Calculations on Fr3CsBr4I4 (space group Amm2) with r²SCAN yield an electron effective mass m* of 0.91 m₀. Calculations on magnesium metastannate (space group Cmcm, orthorhombic) with r2SCAN+D3(BJ) yield an average high-frequency dielectric constant of 3.785 and a long-wavelength index of refraction (isotropic average) of 1.946. Calculations on SnGeSi2O8 (space group Cmm2) with PET-MAD-S 1.6 (machine-learned potential) yield a Voigt–Reuss–Hill shear modulus of 154.1 GPa, a modulus of elasticity (Hill average) of 384.0 GPa, a ν_VRH of 0.246, a longitudinal wave speed cL in a polycrystal of 8.989 km/s, a transverse acoustic velocity vT in polycrystalline form of 5.220 km/s and a Debye temperature ΘD from the average sound velocity of 823.4 K. With OFR2, we obtain for Ba2CaAl (space group P4mm, tetragonal) an electronic density of states near the Fermi level (within about 0.2 eV) of 1.281 states/eV per atom and an average band velocity magnitude at EF of 2.535 10⁵ m/s. Calculations on ScInAu2O6 (space group P2/m) with GW (G₀W₀@HSE06) yield a theoretical E_gap of 2.75 eV. With HSE, we obtain for Tl2Au2Se3S (space group Amm2, orthorhombic) an atomic volume of 27.8 Å³ per atom. With r²SCAN, we obtain for ordered AlAs0.5Sb0.5 (space group P-4m2, tetragonal) ((001) biaxial strain, ε = -1.2%) an out-of-plane strain ε⊥ for the (001) orientation of 1.119 %. With GFN1-xTB (tight binding), we obtain for Ga4AlBAs6 (space group P3m1, trigonal) a bulk modulus K of 68 GPa.